First-principles data

Task: estimate the r2SCAN+rVV10 result for ordered Rb0.5K0.5MgP [P4mm].
Answer: ΔE(VB1–VB2) 0.00 eV